DFT results

crystal  system  theory  remark  IR intensity per cell with the field normal to the surface [km/mol]
clean Si(001)-(2×1) surface  band of the bend of SiH bonded to three Si (2 modes per cell) at the reacting site after the step SiH4(g) → SiH3* + H* (at neighbouring atoms of two dimers in one row (bare Si and bare Ge)), 2.4 nm² cell  r2SCAN+rVV10  not checked against measurements; this method's intensities are noisy on Si and Ge, and weak ones by twofold or more; the product may have lower forms  0.2